DFT results

(10-10)-oriented Zr2Ta3Ir surface [P6_3/mmc], 9.5 Å film; r²SCAN; DOS near EF (about ±0.2 eV) 1.090 states/eV per atom
Mg3Zn2Sn [P4/mmm], (110) surface, 7.0 Å film; GGA-PBEsol; DOS near EF (about ±0.2 eV) 0.380 states/eV per atom
BaPt2Zn4, (100) film, about 8 Å thick (on the ordered crystal's own axes), with Cd for the outermost Zn; HSEsol; DOS near EF (about ±0.2 eV) 0.301 states/eV per atom
MnP-type RhAs; r2SCAN+rVV10; DOS near EF (about ±0.2 eV) 0.440 states/eV per atom
(100)-oriented CaPdZn2Ge surface [Imm2], 4.1 Å film; TASK (remark: doubtful); DOS near EF (about ±0.2 eV) 0.497 states/eV per atom
(100)-oriented CaRhSi surface [P4/nmm], 4.1 Å film; LDA; DOS near EF (about ±0.2 eV) 0.918 states/eV per atom
(100)-oriented CaLa2Pt2 surface [P4/mbm], 4.0 Å film; MS-B86bl; DOS near EF (about ±0.2 eV) 0.964 states/eV per atom
(110)-oriented Hf4ZrC5 surface [I4/m], 10.3 Å film; HSEsol; DOS near EF (about ±0.2 eV) 0.082 states/eV per atom
HfTiN2 [P6_3/mmc]; mBEEF; DOS near EF (about ±0.2 eV) 0.066 states/eV per atom
(110)-oriented NbAu4 surface [I4/m], 4.5 Å film; HSE; DOS near EF (about ±0.2 eV) 0.518 states/eV per atom
Bi3Te2Se2 [C2/m]; HSE; DOS near EF (about ±0.2 eV) 0.314 states/eV per atom
FrCuAs [C2/m]; r2SCAN+D3(BJ)-ATM+SOC; DOS near EF (about ±0.2 eV) 0.619 states/eV per atom
(11-20)-oriented Zr4SnC2Se surface [P-6m2], 6.8 Å film; HSE03; DOS near EF (about ±0.2 eV) 0.500 states/eV per atom
(10-10)-oriented Sc6ZnBi2 surface [P-62m], 20.2 Å film; r2SCAN+D3(BJ)-ATM+SOC; DOS near EF (about ±0.2 eV) 1.309 states/eV per atom
(100)-oriented RuCoSi2 surface [P2_1], 9.1 Å film; LDA; DOS near EF (about ±0.2 eV) 0.489 states/eV per atom; largest atomic spin magnetic moment 0.000 μB
(001)-oriented Ti2BN surface [Cmcm], 6.0 Å film; GGA-PBEsol; DOS near EF (about ±0.2 eV) 0.487 states/eV per atom
(110)-oriented Hf2CuGa surface [Fm-3m], 9.2 Å film; HSE; DOS near EF (about ±0.2 eV) 0.620 states/eV per atom
(110)-oriented Rh4Pt5 surface [I4/mmm], 11.6 Å film; GGA-PBEsol; DOS near EF (about ±0.2 eV) 1.878 states/eV per atom
La4SbSe2S [Imma], (110) surface, 12.2 Å film; GGA-PBEsol; DOS near EF (about ±0.2 eV) 0.565 states/eV per atom
(010)-oriented NiGeP3 surface [Cc], 15.8 Å film; GGA-PBEsol; DOS near EF (about ±0.2 eV) 0.295 states/eV per atom
(110)-oriented LaYPt2 surface [Amm2], 10.2 Å film; r²SCAN; DOS near EF (about ±0.2 eV) 0.790 states/eV per atom
Sr8Ag [I4/mmm]; WC; DOS near EF (about ±0.2 eV) 0.901 states/eV per atom
(110)-oriented RhAu2Zn3 surface [P4/mmm], 6.4 Å film; GAM (remark: doubtful); DOS near EF (about ±0.2 eV) 0.312 states/eV per atom
RhAu4, (101) film, about 10 Å thick ({531} on the underlying cubic axes), with Ag for the outermost Au; HSE (remark: doubtful); DOS near EF (about ±0.2 eV) 0.344 states/eV per atom